DFT results

Formula  Symmetry  Method  Calculated band gap [eV]
Ca3GeO5  I4/mcm, no. 140  mBJ  4.57